According to optB86b-vdW, Cl1 Cu1 Te2 (P2_1/c, #14) has a calculated density of 5.43 g/cm^3 and an energy above the lowest-energy combination of other phases of -25 meV per atom.
At the r²SCAN+U level, Cd2 Cu8 Fe4 O21 Sb2 Sc2 (P1, #1) shows a calculated density of 5.65 g/cm^3 and an energy above the lowest-energy combination of other phases of 49 meV per atom.
At the r²SCAN+rVV10 level, Bi2 Sn3 (R-3m, #166) shows a calculated density of 8.28 g/cm^3, an energy above the lowest-energy combination of other phases of 69 meV per atom, an E_coh of 3.03 eV per atom and a Fermi-level density of states of 0.42 per eV per atom.
At the r²SCAN level, Nb1 O2 Tl1 Y1 (P1, #1) shows a calculated density of 7.70 g/cm^3, an energy above the lowest-energy combination of other phases of 137 meV per atom, an E_coh of 5.91 eV per atom and a Fermi-level density of states of 0.24 per eV per atom.
According to r²SCAN+rVV10, O5 Sn1 W1 (P2_1/c, #14) has a calculated density of 7.66 g/cm^3, an energy above the lowest-energy combination of other phases of 50 meV per atom and an E_coh of 5.85 eV per atom.
At the r²SCAN+U level, Ni2MoO5 (P-1) shows a calculated density of 5.82 g/cm^3 and an energy above the lowest-energy combination of other phases of 45 meV per atom.
At the r²SCAN level, Ni4 Si1 Sr1 (C2/m, #12) shows a calculated density of 6.52 g/cm^3, an energy above the lowest-energy combination of other phases of 32 meV per atom, an E_coh of 4.49 eV per atom and a Fermi-level density of states of 0.56 per eV per atom.
According to r²SCAN, Pt1 Rh5 (Cmmm, #65) has a calculated density of 14.05 g/cm^3, an energy above the lowest-energy combination of other phases of 0 meV per atom, an E_coh of 5.50 eV per atom and a Fermi-level density of states of 1.35 per eV per atom.
According to r²SCAN+rVV10, tetragonal MnCuAs (P4/nmm) has a calculated density of 7.23 g/cm^3, an energy above the lowest-energy combination of other phases of 132 meV per atom, an E_coh of 3.73 eV per atom and a Fermi-level density of states of 0.47 per eV per atom.
At the r²SCAN level, Ga5Ge2 (Cmce) shows a calculated density of 5.78 g/cm^3, an energy above the lowest-energy combination of other phases of 54 meV per atom, an E_coh of 3.08 eV per atom and a Fermi-level density of states of 0.17 per eV per atom.
At the r²SCAN level, TlOsO4 (I41/amd) shows a calculated density of 6.77 g/cm^3 and an E_coh of 4.58 eV per atom.
At the r²SCAN level, O6 Pt1 Si2 (I4/mmm, #139) shows a calculated density of 4.04 g/cm^3, an energy above the lowest-energy combination of other phases of 292 meV per atom, an E_coh of 5.49 eV per atom and a Fermi-level density of states of 0.14 per eV per atom.
At the r²SCAN level, Ca1 Mo1 Sr1 Te4 (P2/m, #10) shows a calculated density of 5.39 g/cm^3, an energy above the lowest-energy combination of other phases of 47 meV per atom, an E_coh of 3.87 eV per atom and a Fermi-level density of states of 0.10 per eV per atom.
According to r²SCAN, Co4 Si3 (R-3c, #167) (NM calculation) has a calculated density of 6.99 g/cm^3, an E_coh of 4.93 eV per atom and a Fermi-level density of states of 0.60 per eV per atom.
At the r²SCAN+rVV10 level, Ge1 S1 Si1 (P-1, #2) shows a calculated density of 3.30 g/cm^3, an energy above the lowest-energy combination of other phases of 34 meV per atom and an E_coh of 4.33 eV per atom.
According to r²SCAN, Cr1 N4 Th2 (I4/mmm, #139) has a calculated density of 10.41 g/cm^3, an energy above the lowest-energy combination of other phases of 14 meV per atom, an E_coh of 6.45 eV per atom and a Fermi-level density of states of 0.15 per eV per atom.